Calculated properties

CH3CHCH2 on IrSi(011) (axes b < a < c), Si termination, precovered with 15.3 Si per nm², lateral cell area: 1.57 nm²
functional: rev-vdW-DF2
remark: this method missed its lab check on clean surfaces; the surface itself rearranges; the layer is metastable
adsorption energy (negative if bound): -1.79 eV
change in adsorption energy from the clean surface (positive if weaker): -0.63 eV